formula	symmetry	case	functional	work function Φ [eV]
Sn3IrS8	R-3m	(0001) surface, ending in S over 3 S	r²SCAN+rVV10	6.63
ZrTiInN	P-3m1	(0001)-oriented surface, terminated by In over Ti	r2SCAN meta-GGA	4.07
dicobalt arsenide (Co<sub>2</sub>As)	Amm2	(131)-oriented surface, terminated by 0.5 As (out of CoAs) over 2 As	r2SCAN meta-GGA	4.69
LaAuAl<sub>3</sub>	I4mm	(001)-oriented surface, terminated by Au over 2 Al	r2SCAN meta-GGA	4.66